First-principles data

At the hybrid DFT (HSE06) level, UAl3 [Pm-3m, No. 221] (remark: not the ground state) shows a calculated energy band gap of 0.00 eV. When UAl3 (Pm-3m) is measured, the band gap is 0 eV (a metal, no gap).

According to DFT (LDA), ScCl3 [C2/m] (at 2 GPa) has a calculated energy band gap of 2.57 eV.

According to hybrid DFT (HSE06), BaEu2Cu6Al3 [C2/m, No. 12] (biaxially strained by +2.4% in the (010) plane) has a calculated energy band gap of 0.00 eV.

According to DFT (LDA), C2H9N4O4Sb [Cc] has a calculated energy band gap of 3.52 eV.

At the HSEsol level, Ba2YAgO4 [P4/mmm, No. 123] (under 5 GPa) shows a calculated energy band gap of 2.99 eV.

At the hybrid DFT (HSE06) level, RbKZnSe [F-43m, No. 216] (using the RbKZnTe cell parameters) shows a calculated energy band gap of 2.26 eV.

At the DD-RSH-CAM level, Sn3P4 [P-43m, No. 215] (biaxially strained by +0.8% in the (111) plane) shows a calculated energy band gap of 1.39 eV.

At the DD-PBE0 level, SrPS4 [P-1] shows a calculated energy band gap of 3.37 eV.

According to hybrid DFT (HSE06), HP2-SiS2 has a calculated energy band gap of 3.89 eV.

At the HSE06+D3 level, SnIBr2 [C2/m, No. 12] (biaxially strained by -2% in the (001) plane) shows a calculated energy band gap of 2.91 eV.

At the PBEsol+SOC level, Rh2Ni [P-3m1, No. 164] shows a calculated energy band gap of 0.00 eV.

At the r²SCAN-L level, Sb7O5F11 [C2, No. 5] shows a calculated energy band gap of 3.71 eV.

At the HSE06@PBE level, Tl2SnCl6 [Fm-3m, No. 225] (biaxially strained by +0.75% in the (001) plane) shows a calculated energy band gap of 3.42 eV.

According to DFT (r2SCAN), BaSrMg5Cu5 [Pmmm, No. 47] has a calculated energy band gap of 0.00 eV.

At the hybrid DFT (HSE06) level, SnAsSe2 [P21/m, No. 11] shows a calculated energy band gap of 0.00 eV.

According to HISS, CrWPt6 [P-6m2, No. 187] has a calculated energy band gap of 0.00 eV.

At the sX-LDA level, HfSnS4 [C2/m, No. 12] shows a calculated energy band gap of 0.65 eV.

At the DFT (LDA) level, HfZr2MoTe8 [C2/m] shows a calculated energy band gap of 0.00 eV.

At the DFT-PBEsol level, ScMn3Pd12 [P4/mmm, No. 123] shows a calculated energy band gap of 0.00 eV.

At the optB88-vdW level, Ni2GaSnAl [P21/m, No. 11] shows a calculated energy band gap of 0.00 eV.

At the SCAN level, TlInF6 [R-3, No. 148] (using the TlGaF6 cell parameters) shows a calculated energy band gap of 3.50 eV.

According to LAK, LaPtPb2Si [I4mm, No. 107] (under uniaxial strain of +1.2% in the [110] direction) has a calculated energy band gap of 0.00 eV.

According to rVV10, UO2Br [Cmcm] (+2.4% uniaxial strain along [100], other dimensions held) (remark: doubtful: the gap is so narrow that the bands may be crossed or inverted) has a calculated energy band gap of 0.05 eV.

According to DFT (r2SCAN), Al3IrO [R-3c, No. 167] has a calculated energy band gap of 0.00 eV.